Calculated properties

Al1 Ru1 in Pm-3m, tensile loading in the [111] direction, uniaxial stress state
functional: r2SCAN meta-GGA
remark: run without spin, though a magnetic state lies lower at the highest stress; past the first instability in r2SCAN
shortest Ru-Al distance (among the unstrained crystal's neighbours, at the highest stress): 2.54 Å
longest Ru-Al distance (among the unstrained crystal's neighbours, at the highest stress): 3.03 Å
shortest Ru-Ru distance (among the unstrained crystal's neighbours, at the highest stress): 3.09 Å
longest Ru-Ru distance (among the unstrained crystal's neighbours, at the highest stress): 3.09 Å
shortest Al-Al distance (among the unstrained crystal's neighbours, at the highest stress): 3.09 Å
longest Al-Al distance (among the unstrained crystal's neighbours, at the highest stress): 3.09 Å